Formula  Space group  Case  Theory  Result
Ag7In  Fm-3m  Al substituting for In, 1 in 4  DFT-r2SCAN  DOS within ~0.4 eV of EF 0.230 states/eV per atom
fergusonite GdTaO4  C2/c  (110) surface plane, 4.8 Å film  DFT-r2SCAN  electron affinity χ 1.22 eV
LaBS3  P21/m  -  DFT (LDA)  direction-averaged hole mass mh (harmonic mean) 0.545 mₑ
Sc2Ir3Rh3B4  P2/m  Fe substituting for Ir (site 1 of 2), 1 in 6  DFT-r2SCAN  ΔE_sub 0.80 eV